LAK on r²SCAN geometries run on low-density amorphous structure of InGaZnO4 at 5.24 grams per cubic centimetre, H atom (neighbours Ga at 1.71 Å (which has 2 O), Ga at 1.77 Å (3 O); nearest O at 2.70 and 2.72 Å) at an O vacancy holding one H (charge 0; as H on metal; the missing O was bonded to 2 Ga and 1 Zn; nearest metals Ga at 1.7 Å, Ga at 1.8 Å, Zn at 3.1 Å, Zn at 3.4 Å and In at 3.8 Å) (remark: a learned potential made the glass; this form is never the stable one in HSE06) finished: s-orbital spin population in the atom's PAW sphere = 0.024 electrons